monoclinic HfO2 [P21/c], interstitial N, net spin 0 μB at charge +1 and 1 μB at charge 0, in a metastable form at charge +1 by DFT-HSE06 (remark: a lower electronic state was found; the host also self-traps holes; such energies were too low in their lab check) → vertical emission energy if radiative (hole capture at charge 0) 0.30 eV